Simulation summary

hafnium tantalum carbide HfTa₄C₅ in I4/m, (001) surface, thickness t = 8.9 Å by r²SCAN (remark: doubtful) → average DOS within approximately ±0.2 eV of the Fermi level 0.282 states/eV per atom